| formula | system | method | min. B-Cu interatomic distance, d<sub>min</sub> [Å] | Bader partial charge on the B solute [e] | dilation normal to the GB plane relative to the clean GB [Å] |
|---|---|---|---|---|---|
| B at the Σ19 (331)[1-10] symmetric tilt grain boundary in fcc Cu | interstitial site, solute coverage 0.9 atoms/nm² | r2SCAN meta-GGA | 2.05 | -0.35 | 0.04 |